crystal, space group, method, shear modulus [GPa], elastic modulus (E) [GPa]
SnCsI2Br, "Pnma, no. 62", r2SCAN+rVV10, 8, 20